According to DFT (r2SCAN), orthorhombic Rb2ZnMn2Se4 (Ibam) has an enthalpy of formation of -1.2 eV/atom. According to DFT (r2SCAN), rhombohedral La2PS (R-3m) has an enthalpy of formation of -2.2 eV/atom.